Computed values

Compound & System & Theory & Remark & sum of formation and migration energies for diffusion along [100], stoichiometric composition at 300 °C [eV] & Activation energy for diffusion perpendicular to [100] (formation + migration), stoichiometric crystal at 300 °C [eV] \\
\hline
iridium vacancy defect at the (011)-oriented surface of MnP-type IrSi terminated by silicon atoms & bulk-truncated surface, most stable termination & r²SCAN & this method missed its lab check on pure metals' adatoms; the perfect crystal would probably distort at 0 K; a lower path may exist; the crystal distorts easily, so it may depend on the cell; may not be converged with the cell's size & 3.73 & 4.37 \\